DFT results

Calculations on a disordered solid solution of IrP0.75As2.25 (space group Im-3, no. 204) with r2SCAN yield a volume of 19 Å^3/atom.

Calculations on interstitial manganese diffusion in rutile tin dioxide (2+ charge state, unpaired electrons: 5) with HSE06 yield a ΔE_m ([0 0 1] direction) of 0.15 eV.

With r2SCAN, we obtain for GaZnLa(10-10) (space group P63/mmc, no. 194) (terminated by 2 La over ZnGa and, on the other side, terminated by ZnGa over ZnGa) a γ_avg of 1.38 J m-2 and an isotropic part of the mean tensile surface stress of 0.3 N/m.

With r2SCAN+rVV10, we obtain for the (001) surface of CsI4 (space group P21/c) (ending in CsI over I) a surface energy γ of 0.2 J m-2.